r2SCAN meta-GGA run on rhombohedral NaLaSe2(11-20) in No. 166, 13.0-Å-thick slab finished: ionisation energy = 4.72 eV
HSE06 hybrid DFT run on hexagonal TiNb2N3(11-20) in No. 187, 8.7-Å-thick slab finished: work function φ = 3.95 eV